Simulation summary

crystal, space group, method, result
Mg2CaZnO4, Pmm2, GGA-PBEsol, mean distance from Ca to its 6 nearest neighbours 2.264 Å
Sr3CaGe2S8, C2, HSE06, mean distance from Ca to its 6 nearest neighbours 2.903 Å; mean distance from Sr to its 6 nearest neighbours 3.009 Å
CaAgO2, C2/m, r²SCAN, mean distance from Ca to its 6 nearest neighbours 2.399 Å
Sr4Ca2Pt3Li3, P1, r²SCAN, mean distance from Ca to its 6 nearest neighbours 3.096 Å
SrCa3Zr4N8, C2/m, r²SCAN, mean distance from Ca to its 6 nearest neighbours 2.450 Å; mean distance from Sr to its 6 nearest neighbours 2.431 Å